Calculated properties

Task: estimate the HSE06 result for the (11-20) Si2GeSn surface in R3m (8.2 Å film, hydrogen-capped).
Answer: electron affinity (EA) 3.13 eV

Q: What does PBE0@PBE give for a (1 0 0) slab of zirconium(IV) oxide (ZrO2) in Pca21 (8.0 Å film)?
A: The electron affinity (EA) is 2.40 eV.
In the lab, ZrO2 (phase not stated) shows an electron affinity of 2.07 eV.